Formula; Symmetry; Case; Method; Remark; Equilibrium activation energy Q for diffusion via Hf vacancies in the Hf-rich limit, measured from its lowest-energy site [eV]; Activation energy for Hf-vacancy-mediated diffusion at equilibrium under B-rich conditions, referenced to the most stable site [eV]
hafnium diboride; No. 191; dissolved Na, chemical potentials bounded by the elemental phases or spontaneous vacancy formation, competing compounds not considered; RPBE on r²SCAN geometries; "the same calculation in r2SCAN missed its lab check; may not be converged with the cell's size; this route is in doubt"; 10.08; 7.14